First-principles data

rhombohedral CuInSn2O6 (space group R3), uniaxially strained by -1.5% along [0001] by DFT (LDA) -> D(E) averaged from about 0.2 eV below to about 0.2 eV above EF 0.735 states/eV per atom
trigonal NbPt2SSe5 (space group P3m1), at a pressure of 3 GPa by DFT (LDA) -> D(E) averaged from about 0.2 eV below to about 0.2 eV above EF 0.369 states/eV per atom
rhombohedral MoTi2NbN4 (space group R3m) by DFT-r2SCAN -> D(E) averaged from about 0.2 eV below to about 0.2 eV above EF 0.460 states/eV per atom
tetragonal InGaAlSb3 (space group I4mm) by vdW-DF-cx -> D(E) averaged from about 0.2 eV below to about 0.2 eV above EF 0.477 states/eV per atom
tetragonal ordered Ta0.625Nb0.375 (space group P4/mmm) by DFT-PBEsol -> D(E) averaged from about 0.2 eV below to about 0.2 eV above EF 1.439 states/eV per atom
orthorhombic Mo2Co5Rh (space group Amm2), +1% (010) biaxial strain by DFT-PBEsol -> D(E) averaged from about 0.2 eV below to about 0.2 eV above EF 0.782 states/eV per atom, spin polarisation near the Fermi level -0.55 %, maximum spin magnetic moment on a single atom 0.524 Bohr magnetons, E_strain 3.729 meV per atom, avg. in-plane stress (+ = tension) 5.251 GPa
hexagonal Hf6HgBi2 (space group P-62m), fixed Hf6ZnBi2 cell by DFT-r2SCAN -> D(E) averaged from about 0.2 eV below to about 0.2 eV above EF 0.496 states/eV per atom
tetragonal yttrium monoantimonide (space group P4/mmm) by PBEsol+SOC -> D(E) averaged from about 0.2 eV below to about 0.2 eV above EF 0.883 states/eV per atom
tetragonal VPt4Ge3 (space group I4/mmm) by DFT (LDA) -> D(E) averaged from about 0.2 eV below to about 0.2 eV above EF 0.763 states/eV per atom, spin polarisation near the Fermi level 33.29 %, maximum spin magnetic moment on a single atom 0.804 Bohr magnetons, magnetocrystalline anisotropy energy E_MCA (positive favors an easy axis) -0.065 meV per atom, magnetocrystalline anisotropy constant K (K > 0 for an easy axis) -0.698 MJ/m³, M_orb for the most magnetic atomic species 0.139 Bohr magnetons
monoclinic bismuth monophosphide (space group C2/m), at a pressure of 0.5 GPa by rSCAN -> D(E) averaged from about 0.2 eV below to about 0.2 eV above EF 0.231 states/eV per atom
rhombohedral RhAgF6 (space group R-3) by WC -> D(E) averaged from about 0.2 eV below to about 0.2 eV above EF 0.710 states/eV per atom, spin polarisation near the Fermi level -72.11 %, maximum spin magnetic moment on a single atom 0.864 Bohr magnetons
HfPdRuGa (space group F-43m), on the lattice of HfPdNiGa by WC -> D(E) averaged from about 0.2 eV below to about 0.2 eV above EF 0.640 states/eV per atom, Fermi velocity averaged over the Fermi surface 4.165 10⁵ m/s
monoclinic MnTaSe3 (space group P2_1/m), at a pressure of 2 GPa by DFT (LDA) -> D(E) averaged from about 0.2 eV below to about 0.2 eV above EF 0.533 states/eV per atom, maximum spin magnetic moment on a single atom 3.060 Bohr magnetons
orthorhombic PdSn4 (space group Ccce) by MS1 (remark: doubtful) -> D(E) averaged from about 0.2 eV below to about 0.2 eV above EF 0.397 states/eV per atom
orthorhombic IrCo5Ag2 (space group Amm2), +1% uniaxial deformation along [001], cell otherwise fixed by DFT-r2SCAN -> D(E) averaged from about 0.2 eV below to about 0.2 eV above EF 0.705 states/eV per atom, spin polarisation near the Fermi level -64.86 %, maximum spin magnetic moment on a single atom 2.118 Bohr magnetons, E_strain 1.014 meV per atom, axial stress under uniaxial loading (tensile positive) 2.372 GPa
monoclinic Co2Pt2Ni3 (space group C2/m) by DFT-HSE06 (remark: doubtful: it relaxed to a cell whose proportions differ from the given one's by over 8%) -> D(E) averaged from about 0.2 eV below to about 0.2 eV above EF 0.298 states/eV per atom, spin polarisation near the Fermi level -24.18 %, maximum spin magnetic moment on a single atom 2.342 Bohr magnetons
monoclinic Na2CoNiO4 (space group C2/m), sheared by +5.4% between the [100] and [010] axes by DFT-PBEsol -> D(E) averaged from about 0.2 eV below to about 0.2 eV above EF 0.331 states/eV per atom, spin polarisation near the Fermi level 98.69 %, maximum spin magnetic moment on a single atom 0.800 Bohr magnetons, E_strain 5.919 meV per atom, τ 3.759 GPa
tetragonal Ti2ZnGa (space group P4/mmm), +1.2% (001) biaxial strain by DFT-HSE06 -> D(E) averaged from about 0.2 eV below to about 0.2 eV above EF 0.482 states/eV per atom
GeSe (space group P63/mmc), at 2 GPa by MS2 -> D(E) averaged from about 0.2 eV below to about 0.2 eV above EF 0.151 states/eV per atom, Fermi velocity averaged over the Fermi surface 6.571 10⁵ m/s
orthorhombic Ca2SrCuO4 (space group Cmmm) by DFT-PBEsol -> D(E) averaged from about 0.2 eV below to about 0.2 eV above EF 0.088 states/eV per atom
monoclinic FeIr4Ni2Pd (space group Pm) by MGGAC -> D(E) averaged from about 0.2 eV below to about 0.2 eV above EF 0.867 states/eV per atom, spin polarisation near the Fermi level -20.02 %, maximum spin magnetic moment on a single atom 3.287 Bohr magnetons
tetragonal YMnCoGe2 (space group I-4m2) by GAM -> D(E) averaged from about 0.2 eV below to about 0.2 eV above EF 0.726 states/eV per atom, spin polarisation near the Fermi level -18.29 %, maximum spin magnetic moment on a single atom 3.482 Bohr magnetons
cubic TiTa2Mo (space group F-43m) by DFT-PBEsol -> D(E) averaged from about 0.2 eV below to about 0.2 eV above EF 1.452 states/eV per atom, Fermi velocity averaged over the Fermi surface 4.683 10⁵ m/s, VRH shear modulus G 52.22 GPa, Young's modulus E in the Hill approximation 144.0 GPa, energy relative to the Immm phase 57.85 meV per atom, Poisson's ratio νH in the Hill approximation 0.378
tetragonal Ni3Co4 (space group I4/mmm) by DFT-r2SCAN -> D(E) averaged from about 0.2 eV below to about 0.2 eV above EF 0.899 states/eV per atom, spin polarisation near the Fermi level -71.38 %, maximum spin magnetic moment on a single atom 1.952 Bohr magnetons
cubic Ti3Ni (space group Pm-3n) by AM05 -> D(E) averaged from about 0.2 eV below to about 0.2 eV above EF 1.333 states/eV per atom
orthorhombic Mg3YTe4 (space group Cmmm), +3% (001) biaxial strain by DFT (LDA) -> D(E) averaged from about 0.2 eV below to about 0.2 eV above EF 0.363 states/eV per atom, E_strain 13.78 meV per atom, avg. in-plane stress (+ = tension) 2.740 GPa
Mg2Ti4CN (space group P-3m1), on the lattice of Mg2Zr4CN by DFT-HSE06 -> D(E) averaged from about 0.2 eV below to about 0.2 eV above EF 0.535 states/eV per atom
tetragonal AlW4Mo5 (space group P4/mmm) by DFT-HSE06 -> D(E) averaged from about 0.2 eV below to about 0.2 eV above EF 0.474 states/eV per atom
orthorhombic Hf2B3 (space group Cmcm) by DFT (LDA) -> D(E) averaged from about 0.2 eV below to about 0.2 eV above EF 0.331 states/eV per atom
monoclinic Zr2CoRuSi2 (space group C2/m) by DFT (LDA) -> D(E) averaged from about 0.2 eV below to about 0.2 eV above EF 0.575 states/eV per atom
hexagonal ScCuGe (space group P6_3/mmc) by PBEsol+SOC -> D(E) averaged from about 0.2 eV below to about 0.2 eV above EF 0.430 states/eV per atom
orthorhombic TaTi2C (space group Cmmm) by DFT-r2SCAN -> D(E) averaged from about 0.2 eV below to about 0.2 eV above EF 0.692 states/eV per atom, Fermi velocity averaged over the Fermi surface 2.714 10⁵ m/s